Calculated properties

Formula & Symmetry & System & expt. & Method & Remark & Result \\
\hline
HfZrO3S & Pmm2 & neutral Hf-on-Zr antisite, 24-atom cell, from the pure elements & - & DFT-r2SCAN & - & formation energy 0.01 eV \\
Ni2ZnGa & P4/mmm & - & - & SevenNet-0 (machine-learned potential) & doubtful: it relaxed to a cell whose proportions differ from the given one's by over 8% & formation energy -0.32 eV per atom \\
(10$\bar{1}$0)-oriented wurtzite cadmium(II) selenide surface & P6$_3$mc, no. 186 & 7.5-Å-thick slab & CdSe (wurtzite, P63mc): ionisation energy = 6.62 eV (photothreshold) & HSE06@PBE & - & ionization energy 6.21 eV \\
ordered Bi$_2$Se$_{0.5}$S$_{2.5}$ & P2$_1$/m, no. 11 & - & - & PET-OMat-S (machine-learned potential) & - & formation energy -0.34 eV per atom \\
ordered NaReAs$_{0.5}$P$_{0.5}$ & P4mm, no. 99 & biaxially strained by +3% in the (001) plane & - & DFT-PBE & - & density of states within about 0.4 eV of the Fermi level 0.579 states/eV per atom \\
Mn$_2$AlSb & - & (100) surface slab, thickness t ≈ 10 Å (ordered-cell indices), Bi substitution at the outermost Sb sites & - & DFT-r2SCAN & - & density of states within about 0.2 eV of the Fermi level 0.620 states/eV per atom; spin polarisation near the Fermi level -36.72 %; largest spin moment on one atom 3.729 μB \\
CrFeSeTe & P3m1, no. 156 & - & - & MACE-MPA-0 (machine-learned potential) & - & lowest optical phonon at the zone centre (negative if imaginary) 94.50 cm⁻¹ \\
Heusler MnNi$_2$Sn & Fm$\bar{3}$m, no. 225 & - & a = 6.052 Å (L2_1) & DFT-PBEsol & - & lattice constant a 5.961 Å; density 9.128 g/cm³; mean distance to the nearest neighbour 2.581 Å; shortest distance between two atoms 2.581 Å \\